| crystal | symmetry | system | theory | remark | result | experimental value |
|---|---|---|---|---|---|---|
| HfW₂N₃ | P3̄m1, No. 164 | on the lattice of HfNb2N3 | DFT (LDA) | - | electronic DOS in a window of about ±0.2 eV centered on the Fermi energy 0.413 states/eV per atom | - |
| Fe₃Pt₂Ni₃ | Pmmm, No. 47 | +1% biaxial strain in the (010) plane | EAM (force field) | - | volume 11.7 A^3/atom | - |
| NbO2 | C2/m | - | DFT-PBE | - | a-axis length 13.27 angstrom; length of lattice vector b 3.888 angstrom; unit-cell edge length c 6.870 angstrom; calculated density 5.024 g/cm³; mean nearest-neighbor separation 1.938 angstrom; cell angle beta (conventional cell) 111.3 deg | NbO2 (I41/a): density = 5.9 g/cm³ (single crystal, 293 K) |
| Sn3Ge4C | P3m1 | - | DFT-PBE | - | volume 24.8 A^3/atom | - |
| Ta₂VC₃ | P3̄m1, No. 164 | -2.4% uniaxial strain along [0001], other dimensions held | optB88-vdW | - | electronic DOS in a window of about ±0.2 eV centered on the Fermi energy 0.406 states/eV per atom | - |
| Heusler TaRu₂Al | - | - | PET-MAD-S 1.6 (machine-learned potential) | - | polycrystalline longitudinal sound velocity 5.687 km s⁻¹; transverse sound velocity vt of the polycrystalline aggregate 3.207 km s⁻¹; elastic-constant Debye temperature TD 435.3 K | - |
| K₂MoCl₃Br₃ | R3m, No. 160 | - | PET-OMat-S (machine-learned potential) | - | E_form -1.41 eV atom⁻¹ | - |
| ordered In₀.₅Ga₀.₅Se₀.₅Te₀.₅ | P6̄m2, No. 187 | +1% biaxial strain in the (0001) plane, other dimensions held | PET-OMat-S+D3(BJ) (machine-learned potential) | without LO-TO splitting | highest phonon wavenumber at q = 0 (without LO–TO splitting) 266 cm-1 | - |
| Ga₃PAsSb | Imm2, No. 44 | - | PET-OMat-S (machine-learned potential) | - | volume 24.8 A^3/atom | - |
| 2H-WSe₂ | - | +2.4% biaxial strain in the (0001) plane, other dimensions held | GFN1-xTB (tight binding) | - | E_strain 13.37 meV atom⁻¹; mean in-plane normal stress in the tension-positive convention 4.500 GPa | - |
| TaWCrC | P3̄m1, No. 164 | P-3m1 order with 0% unlike pairs | DFT (LDA) | - | volume 12.6 A^3/atom | - |
| ordered InOCl₀.₅Br₀.₅ | Pmm2, No. 25 | +2.25% shear strain between [100] and [001] | PBE+D3(BJ) | without LO-TO splitting | highest phonon wavenumber at q = 0 (without LO–TO splitting) 604 cm-1 | - |
| TaTi₃Si₃Ge | Pmm2, No. 25 | +2.4% biaxial strain in the (001) plane, other dimensions held | DFT-PBEsol | doubtful | E_strain 14.57 meV atom⁻¹ | - |
| GeSi7 | R3m | +3% uniaxial strain along [0001] | LAK | - | orientationally averaged effective hole mass (harmonic average) 0.224 m_0 | - |
| GaSbP₂ | P4̄m2, No. 115 | - | DFT (LDA) | - | electronic DOS in a window of about ±0.2 eV centered on the Fermi energy 0.504 states/eV per atom; average Fermi velocity 5.571 10⁵ m/s | - |
| YInSc₅N₇ | Cm, No. 8 | +1% biaxial strain in the (001) plane | PET-OMAD-S (machine-learned potential) | - | E_strain 2.869 meV atom⁻¹; mean in-plane normal stress in the tension-positive convention 3.852 GPa | - |